DFT-LDA predicts that tetragonal (P42/nmc) ZrO2 with Al on 12.5% of the cation sites and Ta on 12.5% of the cation sites (stress-free, one quasi-random Zr24Al4Ta4O64 cell) (remark: the same calculation in r2SCAN+rVV10 missed its lab check; the tetragonal cell is distorted, and is tetragonal only on average) has an E − E_Pca2_1 of -25.3 meV per formula unit.
HSE06 on r²SCAN+rVV10 geometries gives monoclinic (P21/c) Hf0.5Zr0.5O2 with Sm on 18.8% of the cation sites and compensating vacancies on 4.69% of the O sites (stress-free, one quasi-random Hf13Zr13Sm6O61 cell) (remark: not checked against measurements; the polar phase is strongly distorted; a more distorted form of the stress-free polar phase is lower) an E − E_Pca2_1 of -31.4 meV per formula unit.
DFT-LDA predicts that Ga,F-codoped monoclinic ZrO2 (P21/c) with Ga on 3.12% of cation sites and F on 1.56% of anion sites (stress-free, one quasi-random Zr31GaO63F cell) (remark: not checked against measurements) has an E − E_Pca2_1 of -36.6 meV per formula unit.
r2SCAN meta-GGA gives P42/nmc tetragonal HfO2 containing 37.5% cerium on the metal sites (stress-free, one quasi-random Hf20Ce12O64 cell) (remark: the same calculation in r2SCAN+rVV10 missed its lab check; the polar phase is strongly distorted; the tetragonal cell is distorted, and is tetragonal only on average) an E − E_Pca2_1 of -10.0 meV per formula unit.
r²SCAN+rVV10 gives antipolar orthorhombic (Pbca) Hf0.5Zr0.5O2 with V on 12.5% of the cation sites and charge-compensating vacancies on 3.12% of the cation sites (stress-free, one quasi-random Zr14Hf13V4O64 cell) (remark: not checked against measurements) an E − E_Pca2_1 of 26.2 meV per formula unit.
HSE06 on r²SCAN+rVV10 geometries gives monoclinic (P21/c) HfO2 with Co on 3.12% of the cation sites and compensating vacancies on 1.56% of the O sites (stress-free, one quasi-random Hf31CoO63 cell) (remark: not checked against measurements) an E − E_Pca2_1 of -71.2 meV per formula unit.
HSE06 on r²SCAN+rVV10 geometries gives vacancy-compensated ZrO2:La (space group P42/nmc, 6.25 at.% La on a cation basis, 1.56% of O sites empty, dopants successively filling neighboring cation planes ⊥ b of the polar phase) (stress-free, Zr30La2O63 cell) (remark: the same calculation in r2SCAN+rVV10 missed its lab check) an E − E_Pca2_1 of 11.5 meV per formula unit.
r²SCAN+rVV10 gives N-substituted m-phase Hf0.5Zr0.5O2 (P21/c) with an anion-site N fraction of 6.25% and a compensating O-vacancy fraction of 3.12% (stress-free, one quasi-random Hf16Zr16O58N4 cell) (remark: not checked against measurements) an E − E_Pca2_1 of -40.5 meV per formula unit.
GGA-PBEsol predicts that monoclinic (P21/c) HfO2 with uncompensated vacancies on 4.69% of the O sites (stress-free, Hf32O61 cell) (remark: not checked against measurements) has an E − E_Pca2_1 of -48.6 meV per formula unit.
r²SCAN+rVV10 gives tetragonal P42/nmc Hf0.5Zr0.5O2 with Sr substituting 6.25% of the cation sites and charge-compensating vacancies on 3.12% of the O sites (stress-free, one quasi-random Hf15Zr15Sr2O62 cell) (remark: this method missed its lab check; the tetragonal cell is distorted, and is tetragonal only on average) an E − E_Pca2_1 of -21.5 meV per formula unit.
HSE06 on r²SCAN+rVV10 geometries gives tetragonal (P42/nmc) HfO2 with Y on 12.5% of the cation sites and compensating vacancies on 3.12% of the O sites, with the dopants filling adjacent cation planes in turn, normal to the polar phase's a axis (stress-free, Hf28Y4O62 cell) (remark: the same calculation in r2SCAN+rVV10 missed its lab check; the tetragonal cell is distorted, and is tetragonal only on average) an E − E_Pca2_1 of -19.0 meV per formula unit.
DFT-LDA predicts that P42/nmc-phase HfO2 with 3.12% Sn cation substitution and uncompensated vacancies on 3.12% of the O sites (stress-free, one quasi-random Hf31SnO62 cell) (remark: the same calculation in r2SCAN+rVV10 missed its lab check) has an E − E_Pca2_1 of 36.9 meV per formula unit.
r²SCAN+rVV10 predicts that yttrium- and niobium-codoped HfO2, space group Pbcn (No. 60), cation-site fractions 6.25% Y and 6.25% Nb (stress-free, one quasi-random Hf28Y2Nb2O64 cell) (remark: not checked against measurements) has an E − E_Pca2_1 of 63.1 meV per formula unit.
GGA-PBEsol gives the nonpolar orthorhombic Pbcn polymorph of ZrO2 at an Sn cation fraction of 18.8% (stress-free, one quasi-random Zr26Sn6O64 cell) (remark: not checked against measurements) an E − E_Pca2_1 of 35.7 meV per formula unit.
GGA-PBEsol gives lutetium and tantalum co-doped HfO2, monoclinic P21/c polymorph, 3.12% and 3.12% of cation sites respectively (stress-free, one quasi-random Hf30LuTaO64 cell) (remark: not checked against measurements) an E − E_Pca2_1 of -59.0 meV per formula unit.
r2SCAN meta-GGA gives the antipolar Pbca phase of HfO2 with Gd and Nb substituted on 3.12% and 3.12% of the cation sites, respectively (stress-free, one quasi-random Hf30GdNbO64 cell) (remark: not checked against measurements) an E − E_Pca2_1 of -15.7 meV per formula unit.
r2SCAN meta-GGA predicts that antipolar orthorhombic (Pbca) Hf0.25Zr0.75O2 with uncompensated vacancies on 1.56% of the O sites (stress-free, one quasi-random Zr24Hf8O63 cell) (remark: not checked against measurements) has an E − E_Pca2_1 of -12.5 meV per formula unit.
r²SCAN+rVV10 predicts that tetragonal (P42/nmc) HfO2 with Mn on 9.38% of the cation sites and compensating vacancies on 4.69% of the O sites (stress-free, one quasi-random Hf29Mn3O61 cell) (remark: this method missed its lab check; the polar phase is strongly distorted; the tetragonal cell is distorted, and is tetragonal only on average) has an E − E_Pca2_1 of -11.1 meV per formula unit.
r²SCAN+rVV10 predicts that antipolar orthorhombic (Pbca) ZrO2 with Ce on 12.5% of the cation sites, with the dopants filling adjacent cation planes in turn, normal to the polar phase's c axis (stress-free, Zr28Ce4O64 cell) (remark: not checked against measurements) has an E − E_Pca2_1 of -10.0 meV per formula unit.
r2SCAN meta-GGA predicts that HfO2 + 18.8 at.% Sb (cation basis), orthorhombic Pbca, antipolar, with 4.69% of O sites empty to balance the dopant charge (stress-free, one quasi-random Hf26Sb6O61 cell) (remark: not checked against measurements; a more distorted form of the stress-free antipolar phase is lower) has an E − E_Pca2_1 of 23.4 meV per formula unit.
r2SCAN meta-GGA gives tetragonal P42/nmc Hf0.5Zr0.5O2 with Bi substituting 12.5% of the cation sites and charge-compensating vacancies on 3.12% of the O sites (stress-free, one quasi-random Hf14Zr14Bi4O62 cell) (remark: the same calculation in r2SCAN+rVV10 missed its lab check; the tetragonal cell is distorted, and is tetragonal only on average) an E − E_Pca2_1 of -6.0 meV per formula unit.
DFT-LDA gives the antipolar Pbca phase of HfO2 with Lu and Nb substituted on 12.5% and 12.5% of the cation sites, respectively (stress-free, one quasi-random Hf24Lu4Nb4O64 cell) (remark: not checked against measurements) an E − E_Pca2_1 of -16.7 meV per formula unit.
DFT-LDA gives tetragonal P42/nmc Hf0.5Zr0.5O2 with Sr substituting 3.12% of the cation sites and charge-compensating vacancies on 1.56% of the O sites (stress-free, one quasi-random Zr16Hf15SrO63 cell) (remark: the same calculation in r2SCAN+rVV10 missed its lab check; the tetragonal cell is distorted, and is tetragonal only on average) an E − E_Pca2_1 of 24.7 meV per formula unit.
GGA-PBEsol gives P21/c Hf0.5Zr0.5O2 co-doped with 6.25% Y and 6.25% Gd on the cation sublattice, charge-compensated by vacancies on 3.12% of O sites (stress-free, one quasi-random Hf14Zr14Y2Gd2O62 cell) (remark: not checked against measurements) an E − E_Pca2_1 of -28.7 meV per formula unit.
DFT-LDA predicts that P21/c HfO2 with 12.5% Si on the cation sublattice in a layered arrangement that sequentially fills neighboring cation planes normal to the polar-phase a axis (stress-free, Hf28Si4O64 cell) (remark: not checked against measurements) has an E − E_Pca2_1 of -15.1 meV per formula unit.
GGA-PBEsol gives antipolar orthorhombic (Pbca) Hf0.5Zr0.5O2 with Y on 6.25% of cation sites, compensating vacancies on 1.56% and uncompensated vacancies on 1.56% of O sites (stress-free, one quasi-random Hf15Zr15Y2O62 cell) (remark: not checked against measurements) an E − E_Pca2_1 of -7.8 meV per formula unit.
r2SCAN meta-GGA predicts that the antipolar Pbca polymorph of ZrO2 co-substituted with yttrium (12.5% of metal sites) and silicon (6.25% of metal sites) and compensated by oxygen vacancies (3.12% of oxygen sites) (stress-free, one quasi-random Zr26Y4Si2O62 cell) (remark: not checked against measurements) has an E − E_Pca2_1 of 8.0 meV per formula unit.
r²SCAN+rVV10 gives lanthanum and tantalum co-doped ZrO2, monoclinic P21/c polymorph, 3.12% and 3.12% of cation sites respectively (stress-free, one quasi-random Zr30LaTaO64 cell) (remark: not checked against measurements) an E − E_Pca2_1 of -25.8 meV per formula unit.
GGA-PBEsol predicts that the antipolar Pbca phase of Hf0.5Zr0.5O2 with Sc and Ta substituted on 6.25% and 6.25% of the cation sites, respectively (stress-free, one quasi-random Hf14Zr14Sc2Ta2O64 cell) (remark: not checked against measurements) has an E − E_Pca2_1 of -12.9 meV per formula unit.
HSE06 on r²SCAN+rVV10 geometries gives monoclinic (P21/c) Hf0.5Zr0.5O2 with In on 18.8% of the cation sites and compensating vacancies on 4.69% of the O sites (stress-free, one quasi-random Hf13Zr13In6O61 cell) (remark: not checked against measurements; the polar phase is strongly distorted; a more distorted form of the stress-free polar phase is lower) an E − E_Pca2_1 of -72.4 meV per formula unit.
HSE06 on r²SCAN+rVV10 geometries predicts that lanthanum- and molybdenum-codoped HfO2, space group Pbcn (No. 60), cation-site fractions 6.25% La and 3.12% Mo (stress-free, one quasi-random Hf29La2MoO64 cell) (remark: not checked against measurements) has an E − E_Pca2_1 of -0.2 meV per formula unit.
r²SCAN+rVV10 gives ZrO2 + 12.5 at.% Er (cation basis), orthorhombic Pbca, antipolar, with 3.12% of O sites empty to balance the dopant charge (stress-free, one quasi-random Zr28Er4O62 cell) (remark: not checked against measurements; a more distorted form of the stress-free polar phase is lower) an E − E_Pca2_1 of -19.0 meV per formula unit.